## tetragonal CoSr2O2Cl2 (space group I4/mmm)
DFT (r2SCAN) results
energy of formation: -2.45 eV per atom

## rhombohedral FeBiO3 (space group R3c)
HSE06+D3 results
net moment: 0.00 μB per atom
measured: FeBiO3 (perovskite): saturation moment per atom = 0.01 μB (in a saturating field, 5 K, weak ferromagnetism of canted antiferromagnet, epitaxial film, SQUID magnetometry)

## tetragonal AlCd2PN4 (space group I-4)
a fit to the RPA's screening (on r2SCAN's bands) results
inverse range of the screening: 1.43 Å⁻¹

## orthorhombic CsFeCl4 (cesium iron chloride) (space group Cmcm)
r2SCAN+U+rVV10 results
net moment: 0.00 μB per atom